DFT results

| compound | space group | case | theory | binding energy for (Si(Hf)-Si(Hf))^{+} formed from Si(Hf)^{0} + Si(Hf)^{+} (positive means attraction) [eV] | binding energy for (Si(Hf)-Si(Hf))^{0} formed from Si(Hf)^{0} + Si(Hf)^{0} (positive means attraction) [eV] | binding energy for (Si(Hf)-Si(Hf))^{2-} formed from Si(Hf)^{-} + Si(Hf)^{-} (positive means attraction) [eV] |
|---|---|---|---|---|---|---|
| monoclinic hafnium oxide | P2_1/c | Si(Hf)-Si(Hf) | HSE | 0.91 | 0.69 | 0.49 |